Simulation summary

formula & space group & system & theory & density of states within about 0.2 eV of the Fermi level [states/eV per atom] \\
\hline
orthorhombic AsGaInSb & Pmm2 & 2 GPa & r²SCAN & 0.351 \\